Computed values

PW6B95-D3(BJ)//ωB97X-D3(BJ) gives the reaction of AlH(CH3)2 with PH3 to form AlH(CH3)(PH2) and CH4 in the gas phase (remark: the same calculation in ωB97M-V missed its lab check on activation energies) a ΔH‡ (298 K, singlet path, vs. separated reactants) of 78.0 kJ mol⁻¹.
CCSD(T)//ωB97X-D3(BJ) predicts that the gas-phase ligand exchange HfH(CH3O)3 + SiH4 → HfH2(CH3O)2 + SiH3OCH3 (remark: not checked against measurements; the saddle lies below the separated products; its basis overbinds saddles with such heavy atoms, so the barrier is probably too low) has a ΔH‡ (298 K, singlet path, vs. separated reactants) of 43.8 kJ mol⁻¹.
ωB97M-V//ωB97X-D3(BJ) predicts that the reaction of B(CH3)2(OH) with H2O to form B(CH3)(OH)2 and CH4 in the gas phase (remark: this method missed its lab check on activation energies) has a ΔH‡ (298 K, singlet path, vs. separated reactants) of 120.8 kJ mol⁻¹.
ωB97M-V//ωB97X-D3(BJ) predicts that the reaction of Mo(CH3O)2Cl3 with CH3OH to form Mo(CH3O)3Cl2 and HCl in the gas phase (remark: this method missed its lab check on activation energies; the saddle lies below the separated products) has a doublet TS enthalpy relative to isolated reactants (T = 298 K) of -16.4 kJ mol⁻¹.